Simulation summary

tetragonal Ni5Pt7 (P4/mmm, no. 123)
functional: PBEsol, harmonic
lowest zone-centre optic phonon wavenumber calculated with PBEsol (negative when imaginary): 69 cm^-1
PBEsol maximum zone-center phonon frequency without the nonanalytic term: 250 cm^-1
PBEsol frequency of the softest cell-doubling mode (negative values denote imaginary modes): 39 cm^-1
largest imaginary phonon frequency from PBEsol (shown as negative, 0 if none): 0 cm^-1
ω_max (PBEsol phonons): 258 cm^-1
PBEsol mean phonon frequency ⟨ω⟩: 155 cm^-1